Compound  Symmetry  Functional  Result
Sb2SeS2  R-3m  r2SCAN+rVV10  V$_{zz}$(Sb) -0.64 ×10²¹ V/m²; asymmetry parameter η of the Sb EFG tensor 0.00; magnitude of C$_Q$(Sb) 8.39 MHz; highest NQR transition frequency for Sb 2.52 MHz; V$_{zz}$(Se) 12.6 ×10²¹ V/m²; asymmetry parameter η of the Se EFG tensor 0.00
monoclinic intermetallic V$_2$Ni$_3$Pt$_4$  No. 12  DFT-r2SCAN  DOS at E$_F$ 0.84 per eV per atom